Simulation summary

compound, space group, case, functional, remark, result
amorphous SiO₂ network averaging 1/6 OH group per Si atom (model stoichiometry Si₃₆O₇₅H₆), -, "reaction Si-OH + H2S → Si-SH + H2O of one molecule with one Si-OH bond, local geometry of one 1.61 Å bond selected for an energetically low transition state: target Si linked to 4 O, outgoing O to 1 H and 1 Si at 125° relative to the reacting bond", rev-vdW-DF2 on r2SCAN+rVV10 geometries, "barely checked against measurements; the glass is a bond-switching model; probably about 0.2 eV too low, to judge by coupled cluster on molecules; the highest of 2 saddles", transition-state energy relative to the gas-phase molecule and pristine glass 1.20 eV; E_TS − E(lowest state of the molecule beside the bond) 1.53 eV
Sb_5/hydroxylated α-Al₂O₃(0001) with 15.3 μ-OH per nm², -, "lowest-energy structure found, unreacted with the surface", PBEsol, the same calculation in r2SCAN+rVV10 missed its lab check, island binding energy per atom with respect to well-separated adatoms (> 0 if bound) 1.93 eV; energy required to detach a single atom from the cluster onto the bare surface as an isolated adatom 1.25 eV; cluster binding energy per atom with respect to atoms in vacuum (> 0 if bound) 2.52 eV; reaction energy for dissociation into adsorbed fragments of 3 and 2 atoms 1.84 eV
monoclinic zirconia, P2₁/c, "C_O, 4-fold Zr-coordinated O site, mean distance 2.21 Å, total magnetic moment 1 μB for q = +1 and 0 μB for q = 0, metastable configuration for q = +1", DD-r2SCAN, "one charge is never the lowest (negative U); the host also self-traps holes; such barriers missed their lab check, and real ones can be far lower", "ΔE_b for hole capture, q = 0 (classical, from potential energy curves along the configuration coordinate) 1.02 eV; Marcus barrier for hole capture in charge state 0 0.94 eV"
the reaction CH4* → CH3* + H* on Al/Co-terminated CoAl(110) precovered with 4.4 AlCl per nm², -, 0.91 nm² cell, harmonic transition-state theory on optB88-vdW//rev-vdW-DF2, the same calculation in rev-vdW-DF2 missed its lab check on clean surfaces' barriers; the program warned about an electronic state, log10 k_fwd (s⁻¹) at 200 °C 4.1; log10 k_fwd (s⁻¹) at 300 °C 5.2; log10 k_fwd (s⁻¹) at 400 °C 6.0
reaction SiN(C(CH3)(NCH3))(CH3)* → Me-amd* + Si* on Ni/Si-terminated NiSi(010) (axes b < a < c), -, "Me-amd: N,N'-dimethylacetamidinate", harmonic transition-state theory on r2SCAN+rVV10//rev-vdW-DF2, the same calculation in rev-vdW-DF2 missed its lab check on barriers, "log10 k_fwd (s⁻¹) at 200 °C 8.2; log10 k_fwd (s⁻¹) at 300 °C 8.9; log10 k_fwd (s⁻¹) at 400 °C 9.5; common logarithm of the rate constant of the back reaction in s⁻¹ per site, at 300 °C and unit coverages 4.2"
monoclinic HfO2, P21/c, "Ba on Hf's site, in the growth that favours it most, with chemical potentials relative to the elements of -5.74 eV for Ba and -9.21 eV for Hf", r2SCAN with HSE06 band edges, not converged with the cell's size; not checked against measurements, formation energy E_f of the defect with charge +2 for a Fermi level at the top of the valence band 4.56 eV
"GaN with 33.3% cation-site Gd doping in the layered-hexagonal (h-BN-type) phase, layers held planar", -, "lattice-matched in plane to wurtzite (0001), biaxially strained by -2%, one SQS supercell (Ga₃₂Gd₁₆N₄₈)", r²SCAN, not checked against measurements, lattice constant a 3.345 angstrom; c-axis length 5.883 angstrom
lone sodium adatom on monolayer MoTe₂, -, -, transition-state theory on rev-vdW-DF2 with r2SCAN+rVV10's prefactor, "the same calculation in r2SCAN+rVV10 missed its lab check on barriers; only a scale, as the barrier is under 3 kT", hopping rate per path in the easiest direction at 25 °C 1.4e+11 s⁻¹; hopping rate per path in the easiest direction at 100 °C 2.3e+11 s⁻¹; hopping rate per path in the easiest direction at 250 °C 4.2e+11 s⁻¹; hopping rate per path in the easiest direction at 400 °C 5.9e+11 s⁻¹
"missing O atom with 2 H atoms added, near the boundary of monoclinic HfO₂(001) on amorphous SiO₂", -, 2.0 Å from interface 1 on the amorphous SiO₂ side, r²SCAN, one site in one model; not checked against measurements, passivation reaction energy (negative if exothermic) exchanging atoms with H2 molecules (Fermi level at mid-gap of monoclinic HfO2) -0.20 eV
"a free-standing (110) film of 8 cation layers cut from cubic (fluorite, Fm-3m) CeO2", -, with 1 × (3 O replaced by 2 N) on each face per 42 Å² cell, r2SCAN+rVV10, not checked against measurements, "CN_eff (cation layer 1 from the surface, two-face average) 4.9; CN_eff (cation layer 2 from the surface, two-face average) 7.0; CN_eff (cation layer 3 from the surface, two-face average) 7.8; CN_eff (cation layer 4 from the surface, two-face average) 7.9"
titanium monosilicide, Pnma, Va_Ti–Cᵢ center, PBEsol, "not checked against measurements; only metastable, as the same atoms are lower as a pair", "E_f − E_f,min for C sites, Ti-rich limit bounded by zero native defect formation energy 5.29 eV; E_f − E_f,min for C sites, Si-rich limit bounded by zero native defect formation energy 0.21 eV; defect formation energy relative to the lowest-energy C site, with chemical potentials halfway between their extremes 1.96 eV"
free-standing (001) slab of monoclinic (P21/c) ZrO₂ with 6 cation layers, -, "2×1, bare, 1 Y for Zr and 1 interstitial H per cell (54 Å²), dopants in the topmost cation layer", r2SCAN+rVV10, this method missed its lab check, Y segregation energy relative to the slab centre (negative if favourable) -1.370 eV per Y